{"compound": "diamond cubic Si", "system": "substitutional Ga complexed with interstitial Cr, q = +1, S = 2, approx. Cs point group", "method": "HSE", "sum of Cr atomic spin populations [electrons]": 3.70, "sum of Ga atomic spin populations [electrons]": -0.03, "sum of Si atomic spin populations [electrons]": 0.33}
{"compound": "HfZrO4", "space_group": "Pc", "system": "Cr on Hf's site, polar orthorhombic phase, Hf and Zr in alternate (001) planes, charge +1, spin 1/2, about C1 symmetry", "method": "PBEsol on HSE06 geometries", "remark": "may be spin-contaminated", "sum of Cr atomic spin populations [electrons]": 1.02, "sum of Hf atomic spin populations [electrons]": 0.01, "sum of O atomic spin populations [electrons]": -0.04, "sum of Zr atomic spin populations [electrons]": 0.02}
{"compound": "hexagonal La2O3", "space_group": "P-3m1", "system": "Cr on La's site, charge 0, spin 3/2, about Cs symmetry", "method": "PBEsol on HSE06 geometries", "sum of Cr atomic spin populations [electrons]": 2.66, "sum of La atomic spin populations [electrons]": 0.08, "sum of O atomic spin populations [electrons]": 0.26}
{"compound": "anatase (TiO2)", "system": "Cr incorporated on the Ti sublattice, charge 0, S = 1, approximately C2v symmetry", "method": "HSE", "sum of Cr atomic spin populations [electrons]": 2.00, "sum of O atomic spin populations [electrons]": -0.06, "sum of Ti atomic spin populations [electrons]": 0.05}
{"compound": "argutite (GeO2)", "system": "Cr incorporated on the Ge sublattice, charge state 0, spin S = 1, roughly D2h local symmetry", "method": "r2SCAN on HSE06 geometries", "sum of Cr atomic spin populations [electrons]": 1.97, "sum of Ge atomic spin populations [electrons]": 0.04, "sum of O atomic spin populations [electrons]": -0.01}